With r2SCAN, we obtain for Y6UO12 (space group R-3) a static permittivity ε_s in the screened Coulomb potential of a point charge of 15.1.
Calculations on stannite Cu2CdSiTe4 (space group I-42m) with r2SCAN+rVV10 yield a static permittivity ε_s in the screened Coulomb potential of a point charge of 12.5.
Calculations on Mg4CdSe5 (space group P3m1) with r2SCAN+rVV10 yield a static permittivity ε_s in the screened Coulomb potential of a point charge of 7.2.
Calculations on Cs5Ga3Se7 (space group C2/m) with r2SCAN+rVV10 yield a static permittivity ε_s in the screened Coulomb potential of a point charge of 8.1.
With r2SCAN+rVV10, we obtain for ordered BeTe0.5Se0.5 (space group I-42d) a static permittivity ε_s in the screened Coulomb potential of a point charge of 7.9.
With r2SCAN+rVV10, we obtain for BaBS3 (space group P1) a static permittivity ε_s in the screened Coulomb potential of a point charge of 8.7.
With r2SCAN+rVV10, we obtain for KGaTe2 (space group I-42d) a static permittivity ε_s in the screened Coulomb potential of a point charge of 10.9.
With r2SCAN, we obtain for fergusonite HoTaO4 (space group C2/c) a static permittivity ε_s in the screened Coulomb potential of a point charge of 17.6.
With r2SCAN+rVV10, we obtain for ordered MgSe0.8S0.2 (space group Immm) a static permittivity ε_s in the screened Coulomb potential of a point charge of 16.5.
Calculations on GaAl2P3 (space group Cc) with r2SCAN yield a static permittivity ε_s in the screened Coulomb potential of a point charge of 10.1.
Calculations on α-Zn3V2O8 with r2SCAN yield a static permittivity ε_s in the screened Coulomb potential of a point charge of 13.2.
With r2SCAN, we obtain for Cs2Ti4O9 (space group C2/m) a static permittivity ε_s in the screened Coulomb potential of a point charge of 17.8.
Calculations on geikielite (MgTiO3) (space group R-3) with r2SCAN yield a static permittivity ε_s in the screened Coulomb potential of a point charge of 17.3.
Calculations on ordered PbSe0.5S0.5 (space group R-3m) with r2SCAN+rVV10 yield a static permittivity ε_s in the screened Coulomb potential of a point charge of 206.2.
Calculations on Sc2Se2S (space group C2/m) with r2SCAN+rVV10 yield a static permittivity ε_s in the screened Coulomb potential of a point charge of 21.6.
Calculations on Sr2TaN3 (space group C2/c) with r2SCAN yield a static permittivity ε_s in the screened Coulomb potential of a point charge of 14.1.
With r2SCAN, we obtain for Y2OS2 (space group P2_1/c) a static permittivity ε_s in the screened Coulomb potential of a point charge of 16.6.
With r2SCAN+rVV10, we obtain for PdSO3 (space group C2/m) a static permittivity ε_s in the screened Coulomb potential of a point charge of 7.4.
Calculations on BeGeP2 (space group I-42d) with r2SCAN yield a static permittivity ε_s in the screened Coulomb potential of a point charge of 10.7.
Calculations on Li2Ga2GeS6 (space group Fdd2) with r2SCAN yield a static permittivity ε_s in the screened Coulomb potential of a point charge of 9.3.
Calculations on Cs2AuPS4 (space group Pbcm) with r2SCAN yield a static permittivity ε_s in the screened Coulomb potential of a point charge of 7.2.
Calculations on Rb2TiO3 (space group Cmce) with r2SCAN+rVV10 yield a static permittivity ε_s in the screened Coulomb potential of a point charge of 7.3.
With r2SCAN, we obtain for LiZnSb (space group F-43m) a static permittivity ε_s in the screened Coulomb potential of a point charge of 18.2.
With r2SCAN+rVV10, we obtain for ZnAlSbTe (space group Pmn2_1) a static permittivity ε_s in the screened Coulomb potential of a point charge of 11.1.
Calculations on SrIn2Te2Se2 (space group F222) with r2SCAN+rVV10 yield a static permittivity ε_s in the screened Coulomb potential of a point charge of 14.5.
Calculations on RbCu2TaTe4 (space group Ama2) with r2SCAN+rVV10 yield a static permittivity ε_s in the screened Coulomb potential of a point charge of 9.5.
Calculations on AlAsSe3 (space group P2_1) with r2SCAN+rVV10 yield a static permittivity ε_s in the screened Coulomb potential of a point charge of 15.4.
Calculations on CaCrO4 (space group I41/amd) with r2SCAN+rVV10 yield a static permittivity ε_s in the screened Coulomb potential of a point charge of 7.7.